Simulation summary

1. Ga2Al3As5 (space group R3m), (11-20) surface, 4.1 Å film: PBE E_surf 0.51 J/m²
2. TiIrSi₂(010) surface (space group Pmc2₁), 9.3 Å thick film: PBE E_surf 1.54 J/m²